Calculated properties

We ran r²SCAN+rVV10 on hexagonal MgSeSnTe (P63mc, #186) (using the CdSnSeTe cell parameters) and found that its electron band mass is 0.37 m0.
We ran GAM on tetragonal AgGa2Pt3 (P4/mmm, #123) (remark: doubtful: it relaxed to a cell whose proportions differ from the given one's by over 8%) and found that its volume is 15.8 Å³/atom.
When orthorhombic Al3TaTi2 (Cmmm, #65) is calculated with PBEsol, the DOS within ~0.2 eV of EF is 0.668 states/eV per atom.
We ran PBE+U on hexagonal GaGd2Tc (P63cm, #185) and found that its net spin moment is 3.63 μB per atom.